{"compound": "LiSi2N3", "system": "thin film exposing the (110) face, about 9 Å thick (on the ordered crystal's own axes), with Cu for the outermost Li", "method": "DFT (PBE)", "ionization potential (IP) [eV]": 5.3}
{"compound": "CuSnO2", "space_group": "P4mm", "system": "sheet, 1 layer", "method": "PBE+U", "remark": "doubtful", "work function φ [eV]": 5.2}
{"compound": "BaSi2", "space_group": "P6/mmm", "method": "DFT (PBE)", "N(E) within ~0.2 eV of EF [states/eV per atom]": 0.584}
{"compound": "Al3NO3", "space_group": "R-3m, #166", "system": "C replacing N, 1 in 4", "method": "HSE06 hybrid DFT", "theoretical largest energy gap near the Fermi level [eV]": 2.714, "theoretical HOMO-LUMO gap [eV]": 0.000, "net spin magnetic moment per cell [μB]": 1, "largest local spin magnetic moment μ_spin [μB]": 0.397}
{"compound": "CdMgAl3GaO8", "space_group": "R3m", "method": "r2SCAN+D3(BJ)", "remark": "doubtful: it includes the strain energy of another functional's geometry", "E_f [eV/atom]": -2.8}
{"compound": "ordered GeS0.5Te0.5(11-20) surface", "space_group": "R3m, #160", "system": "6.0 Å film", "method": "DFT (PBEsol)", "theoretical energy gap [eV]": 0.6}
{"compound": "thorium orthosilicate(1 1 0) surface", "space_group": "I41/amd, #141", "system": "12.6 Å film", "method": "r2SCAN meta-GGA", "conduction band minimum below the vacuum level [eV]": 2.5}
{"compound": "TiSiGe", "space_group": "F222, #22", "method": "DFT (PBE)", "N(E) within ~0.2 eV of EF [states/eV per atom]": 0.361}
{"compound": "Hg2ZnTe3", "space_group": "P1", "system": "As substituting for Te (site 5 of 6), 1 in 12", "method": "DFT (PBEsol)", "ΔE_sub [eV]": 0.9}
{"compound": "ordered AlSe0.5S0.5", "space_group": "R3m, #160", "system": "isolated sheet, 2 layers", "method": "PBEsol+D3", "remark": "doubtful", "ionization potential (IP) [eV]": 5.8}
{"compound": "Co4HfZrSi4", "space_group": "C2/m", "system": "(010) surface, 3.7 Å film", "method": "r2SCAN meta-GGA", "N(E) within ~0.2 eV of EF [states/eV per atom]": 0.758}
{"compound": "TiVCo2Si2", "space_group": "Pmn21, #31", "system": "neutral Si antisite on the Co site (site 2 of 2), 24-atom cell, from the pure elements", "method": "DFT (PBE)", "formation energy [eV]": 0.8}
{"compound": "aluminium tantalate(1 0 0) surface", "space_group": "C2/m, #12", "system": "17.4 Å film", "method": "DFT-LDA", "ionization potential (IP) [eV]": 7.8}
{"compound": "shandite Co3InSnS2", "system": "Sb replacing Sn, 1 in 4", "method": "DFT (PBEsol)", "a-axis lattice constant [Å]": 5.218, "cell length c [Å]": 13.35, "mean distance between the dopant and its 6 nearest neighbours [Å]": 2.595, "per-atom volume change ΔV/V0 [%]": -0.226}
{"compound": "ordered PbS0.5Se0.5", "space_group": "R-3m, #166", "method": "PET-OMat-S (machine-learned potential)", "volume per atom [Å³ per atom]": 29}
{"compound": "Na4MnFeCl8", "space_group": "P2/m, #10", "system": "Pb replacing Na (7-fold site), 12.5% Pb", "method": "DFT (PBEsol)", "net spin magnetic moment per cell [μB]": 17, "largest local spin magnetic moment μ_spin [μB]": 4.266}